Calculated properties

According to rev-vdW-DF2, TaH2* → TaH* + H* on the Si-terminated TaSi2(10-12) surface (remark: this method missed its lab check; the surface itself rearranges) has an E_a from the adsorbed reactant of 0.57 eV.